r2SCAN ΔSCF on r2SCAN+rVV10 geometries gives a surface Rh atom (bonded to H and 9 Rh, and to C of the adsorbate; 0.2 Å above the adsorbate-free surface's top heavy atom) beside reacted HCOOH (split into CHO2 (on Rh) and H (on Rh)) on pristine Rh(111) (at a coverage of 1.01/nm²) (remark: other products may be lower) a core-level Rh 3d5/2 binding energy (from the Fermi level, calibrated to one measured line) of 307.37 eV, a core-level Rh 3d5/2 binding-energy shift (relative to the substrate's own line) of 0.15 eV, an initial-state part of the Rh 3d5/2 shift (relative to the substrate's own line) of -0.23 eV and a final-state (screening) part of the Rh 3d5/2 shift (relative to the substrate's own line) of 0.38 eV.